crystal  symmetry  case  theory  nearest-neighbour C–N distance, charge state +1 [angstrom]  distance of the C atom from the lattice site, charge +1 [angstrom]  nearest-neighbour C–N distance, charge state -1 [angstrom]  distance of the C atom from the lattice site, charge -1 [angstrom]
YAl3N4  Cm  C on Y's site, an ordered alloy  HSE06 hybrid DFT  1.39  0.78  1.35  1.32